Computed values

## Mn6Ru2H (I4/mmm)
r2SCAN, with independent particles results
film's extinction coefficient k at 193 nm: 1.93
film's refractive index n at 193 nm: 0.96